At the r2SCAN meta-GGA level, a Zn atom (bonded to 4 O; 3.80 Å from the defect) at interstitial H (charge -1; as a hydroxyl; nearest metals In at 2.6 Å, In at 2.7 Å, Ga at 2.8 Å, In at 2.8 Å and In at 3.0 Å) in amorphous InGaZnO4 quenched at 270 K/ps (remark: such values missed their lab check; a learned potential made the glass; metals trap two of the electrons, and in HSE06 such forms are almost never as stable as charge +1; includes a lasting rearrangement of the glass) shows a ⁶⁷Zn quadrupole coupling C_Q (eQV_zz/h) of 21.6 MHz and an electric-field-gradient (EFG) asymmetry η of 0.65.